Computed values

[LAK on r²SCAN geometries] amorphous Ga2O3, O atom (bonded to 3 Ga; 2.64 Å from the defect) at an O vacancy holding one H (charge +1; as H on metal; the missing O was bonded to 3 Ga; nearest metals Ga at 1.6 Å, Ga at 2.8 Å, Ga at 3.0 Å, Ga at 3.1 Å and Ga at 3.3 Å) (remark: such values missed their lab check; a learned potential made the glass): quadrupole coupling C_Q of ¹⁷O = 4.72 MHz
[ωB97M-V//r²SCAN+rVV10] OH adsorbed on hydroxylated tetragonal SrTiO3(001), SrO-ended, with 3.3 OH that bridge two Sr and 3.3 lattice OH per nm², coverage 0.83 per nm², intact (remark: not checked against measurements; the real surface's reconstruction is left out; the surface is metastable, as it has a lower form): adsorption energy (negative if bound) = -1.14 eV
[ωB97M-V/C-PCM//B3LYP-D4] Ge–O bond cleavage in Ge(OH)3-OGe(OH)3 (a cluster model of GeO2) by H3PO4 in aqueous solution, 2 further explicit waters, etchant at 1 mol/L, an alternative to the lowest path found, associative path (remark: this method missed its lab check): Gibbs energy barrier at 25 °C (largest rise from the reactants or any minimum reached first) = 46.9 kJ/mol
[r²SCAN] tantalum carbide (TaC) (space group #225), in tension along [111], other stresses relaxed (remark: past the first instability in r2SCAN): volume change (at 12.5% tensile strain) = 6.6 %, volume change (at 15% tensile strain) = 8.1 %, volume change (at 17.5% tensile strain) = 9.6 %, volume change (at 20% tensile strain) = 11.0 %, volume change (at 22.5% tensile strain) = 12.5 %, volume change (at 25% tensile strain) = 14.0 %